Simulation summary

## NbNiSe3 (P21/m)
r²SCAN+rVV10 results
Ni 3d PDOS per atom integrated over occupied states: 8.7
E_F-referenced center of mass of the occupied Ni 3d partial DOS: -1.97 eV
Nb 4d PDOS per atom integrated over occupied states: 4.1
Se 4p PDOS per atom integrated over occupied states: 4.4
E_F-referenced center of mass of the occupied Se 4p partial DOS: -3.31 eV

## Li4Ni3Cr3Te2O16 (Cm)
r²SCAN+U results
Ni 3d PDOS per atom integrated over occupied states: 8.2
E_F-referenced center of mass of the occupied Ni 3d partial DOS: -3.42 eV
Cr 3d PDOS per atom integrated over occupied states: 4.1
E_F-referenced center of mass of the occupied Cr 3d partial DOS: -2.85 eV
Te 5s PDOS per atom integrated over occupied states: 0.8
E_F-referenced center of mass of the occupied Te 5s partial DOS: -11.13 eV